We ran r²SCAN on the Cu_Au defect in Lu₂Au₂In (space group P4/mbm, #127) (1 in every 12 substituted) and found that its substitutional energy is 1.14 eV.
We ran PET-OMat-S (machine-learned potential) on the Bi_Ge defect (6-fold site) in Sn₂Ge₃STe₄ (space group Cm, #8) (1 in every 9 substituted) and found that its substitutional energy is 0.17 eV.
We ran PET-MAD-S 1.6 (machine-learned potential) on the Zn_Ga defect (5-fold site) in Fr₂Ga₃ (space group Fmmm, #69) (1 in every 18 substituted) and found that its substitutional energy is 0.28 eV.
When the In_Sn defect in a sheet of SnSeTe (1 in every 8 substituted) is calculated with r2SCAN+rVV10, the substitutional energy is -0.26 eV.
We ran GGA-PBEsol on the Co_As defect in orthorhombic Cu₃AsS₄ (1 in every 4 substituted) and found that its substitutional energy is -0.33 eV.
We ran r2SCAN+rVV10 on the Li_Ge defect in Fe₃Ge (space group Pm3̄m, #221) (1 in every 8 substituted) and found that its substitutional energy is 1.16 eV.
We ran SevenNet-0 (machine-learned potential) on the Sc_Zr defect (next to 8 In, 1 Mg and 3 Zr) in MgZr₅In₆ (space group P1̄, #2) (1 in every 10 substituted) and found that its substitutional energy is -0.48 eV.
When the Zr_In defect in La₂ScInO₆ (space group P2₁/c, #14) (1 in every 4 substituted) is calculated with WC (remark: doubtful: it includes the strain energy of another functional's geometry), the substitutional energy is -3.66 eV.
We ran r2SCAN+SOC on the Sb_P defect in Y₈As₄P₃S (space group R3̄m, #166) (1 in every 6 substituted) (remark: doubtful: it includes the strain energy of another functional's geometry) and found that its substitutional energy is 1.43 eV.
We ran GGA-PBEsol on the Sc_Y defect (next to 12 Ni and 4 Y) in Y₃Ni₈Ag (space group R3m, #160) (1 in every 9 substituted) and found that its substitutional energy is -0.26 eV.
We ran HSE on the Sb_Sn defect (site 2 of 3) in Sn₃Ge₃Se₅Te (space group P3m1, #156) (1 in every 9 substituted) (remark: doubtful: it includes the strain energy of another functional's geometry) and found that its substitutional energy is 1.25 eV.
We ran r²SCAN on vanadium substituting for Ti (site 4 of 4) in HfTi₇N₈ (space group C2/m, #12) (1 in every 21 substituted) and found that its substitutional energy is 1.56 eV.
When the Ni_Al defect (11-fold site) in delta-Pd₂Al₃ (1 in every 27 substituted) is calculated with optB86b-vdW (remark: doubtful: it includes the strain energy of another functional's geometry), the substitutional energy is 1.49 eV.
We ran PET-OMat-S (machine-learned potential) on the Nb_W defect in Co₂WSi₂ (space group I4/mmm, #139) (1 in every 5 substituted) and found that its substitutional energy is -1.88 eV.
When the Co_Au defect in AuCr₄GaS₈ (space group F4̄3m, #216) (1 in every 4 substituted) is calculated with GGA-PBEsol (remark: not the ground state), the substitutional energy is 0.00 eV.
We ran r2SCAN+rVV10 on Mo substituting for Ti in ilmenite NiTiO3 (space group R-3) (1 in 8) (remark: not the ground state; doubtful) and found that its substitutional energy is 4.39 eV.